Computed values

Compound; Space group; Method; Undoped carriers of each sign (300 K) [per cm³]
P5 Y1; P21/m; HSE06+SOC; 1.8e+13